First-principles data

crystal, space group, functional, theoretical band gap Eg [eV]
orthorhombic LiAgUTe3, Cmcm, HSE, 1.17
Na3CePa2Se6, C2/m, HSE, 0.00